In the lab, MgTe (F-43m) shows a band gap of 3.4 eV (zincblende, direct, low temperature). According to LDA, B3 MgTe has a theoretical smallest direct gap of 2.401 eV.

According to GW (G₀W₀@HSE06), triclinic Ag4S3O3 [P1] (under biaxial strain of -2% in the (100) plane) (remark: doubtful) has a theoretical smallest direct gap of 1.136 eV.